crystal	space group	system	functional	remark	result
Hf5Te4	I4/m	La substituting for Hf (13-fold site), 20% La	r²SCAN	-	c-axis length 3.958 Å; avg. dopant–NN distance (13 neighbors) 3.544 Å; relative change in mean atomic volume 12.31 %
famatinite-type Cu3AsSe4	-	vanadium-on-copper substitution (site 2 of 2), V doping level: 16.7%	r²SCAN	-	c-axis length 11.29 Å; avg. dopant–NN distance (4 neighbors) 2.321 Å; relative change in mean atomic volume 4.016 %
RbH2SeI	Pmma, no. 51	-	r²SCAN	doubtful	c-axis length 6.251 Å
O1-nickel(IV) oxide	P-3m1, no. 164	Be_Ni, on 1 of 9 sublattice sites	r2SCAN+D3(BJ)	doubtful	c-axis length 4.231 Å